Calculated properties

1. B3N2P (Imm2): mBJ (remark: doubtful) hole effective mass m_h* harmonically averaged over directions 0.425 m0
2. ordered Sc0.25In0.75N (No. 8): DFT (PBEsol) (remark: doubtful) hole effective mass m_h* harmonically averaged over directions 0.324 m0
3. Cd3HgSTe3 (No. 6): r2SCAN meta-GGA (remark: doubtful: the gap is so narrow that the bands may be inverted) hole effective mass m_h* harmonically averaged over directions 0.132 m0
4. Na2CuP (No. 63), +2.4% strain along [100], no Poisson relaxation: BLYP+D3 hole effective mass m_h* harmonically averaged over directions 0.629 m0
5. gamma-phosphorus(V) nitride, (001) biaxial strain, ε = -2.4%: PBE+D3(BJ) hole effective mass m_h* harmonically averaged over directions 0.954 m0
6. LiNa2CuSe2 (No. 187): DFT (PBEsol) (remark: doubtful: the gap is so narrow that the bands may be inverted) hole effective mass m_h* harmonically averaged over directions 0.127 m0
7. lithium tellurite (Li2TeO3) (No. 9), (100) biaxial strain, ε = +0.5%: mBJ (remark: doubtful) hole effective mass m_h* harmonically averaged over directions 2.485 m0
8. SnGeSiO6 (No. 3): DFT (PBE) (remark: doubtful) hole effective mass m_h* harmonically averaged over directions 2.895 m0
9. ordered Sn0.5Si0.5O2 (No. 14), (001) biaxial strain, ε = +1.2%: GLLB-SC hole effective mass m_h* harmonically averaged over directions 1.839 m0
10. AuScF4 (No. 166): r2SCAN meta-GGA (remark: doubtful) hole effective mass m_h* harmonically averaged over directions 4.608 m0
11. HfSnS4 (No. 164): PBE+D3(BJ) hole effective mass m_h* harmonically averaged over directions 0.713 m0
12. ordered Ge0.5Si0.5O2 (No. 69), at 4 GPa: DFT (PBEsol) (remark: doubtful) hole effective mass m_h* harmonically averaged over directions 1.695 m0
13. Li2TiTeO6 (R3): DFT (PBEsol) (remark: doubtful: two programs disagree under PBEsol) hole effective mass m_h* harmonically averaged over directions 2.336 m0
14. GaAlAsSb (No. 156), (0001) biaxial strain, ε = -2%: DFT-LDA hole effective mass m_h* harmonically averaged over directions 0.143 m0, strain energy 9.735 meV/atom, mean biaxial stress (tension positive) -3.214 GPa
15. ordered InP0.75As0.25 (No. 8): DFT (PBEsol) (remark: doubtful: the gap is so narrow that the bands may be inverted) hole effective mass m_h* harmonically averaged over directions 0.067 m0
16. titanium(IV) oxide (TiO2) (No. 194): DFT (PBE) (remark: doubtful) hole effective mass m_h* harmonically averaged over directions 1.456 m0; vs observed: TiO2 (anatase, I41/amd): hole mass = 0.8 m_e (298 K)
17. SnGeSi2O8 (No. 143), (0001) biaxial strain, ε = +0.8%: r2SCAN meta-GGA hole effective mass m_h* harmonically averaged over directions 2.594 m0, strain energy 0.137 meV/atom, mean biaxial stress (tension positive) 0.472 GPa
18. InGa2AlO6 (Cm): DFT-LDA hole effective mass m_h* harmonically averaged over directions 5.302 m0
19. zirconium chloride (ZrCl4) (No. 13), under +1.5% shear between [010] and [001]: DFT-LDA (remark: doubtful) hole effective mass m_h* harmonically averaged over directions 1.367 m0
20. α-disodium carbonate: PBE+D3(BJ) (remark: doubtful) hole effective mass m_h* harmonically averaged over directions 2.056 m0
21. kyanite (Al2SiO5), +1.5% strain applied along the [001] axis: DFT (PBEsol) hole effective mass m_h* harmonically averaged over directions 2.365 m0, strain energy 1.782 meV/atom, σ_uniaxial (tensile > 0) 4.396 GPa
22. germanium(II) sulfide (GeS), 2D sheet: revPBE hole effective mass m_h* harmonically averaged over directions 0.179 m0
23. InGaAl2O6 (No. 8): PBEsol+D3(BJ) hole effective mass m_h* harmonically averaged over directions 3.903 m0
24. TiSnS4 (No. 156), -1.5% strain applied along the [11-20] axis: PBE+D3(BJ) (remark: doubtful: the gap is so narrow that the bands may be inverted) hole effective mass m_h* harmonically averaged over directions 0.222 m0